## amorphous SiO2 with 4.1 OH per nm², band of the O-H stretch of hydrogen-bonded OH bonded to Si (the higher in wavenumber of 2 such; one mode per cell) at the reacting site before the step O-H* + O-MoCl4* → (O)2MoCl3* + HCl (earlier: MoCl5 binds at O-H and loses Cl as HCl), 1.5 nm² cell
rev-vdW-DF2 results
remark: such values missed their lab check in r2SCAN+rVV10; one small patch, and a learned potential made the glass
harmonic wavenumber: 3538 cm^-1